[DFT (r2SCAN)] ordered Mg0.4Zn0.6O [No. 119], pressurized to 3 GPa: lattice constant a = 3.209 Å, lattice constant c = 22.53 Å, density = 4.647 g/cm³, mean distance to the nearest neighbour = 1.957 Å, shortest distance from Zn to its first shell of neighbours = 1.964 Å, longest distance from Zn to its first shell of neighbours = 1.968 Å
[hybrid DFT (HSE06)] AlBTi2Zr [No. 123]: density of states within about 0.2 eV of the Fermi level = 0.442 states/eV per atom, shear modulus (Hill average) = 106.0 GPa, Young's modulus (Hill average) = 252.8 GPa, elastic constant C11 = 320.7 GPa, elastic constant C12 = 52.68 GPa, elastic constant C13 = 37.46 GPa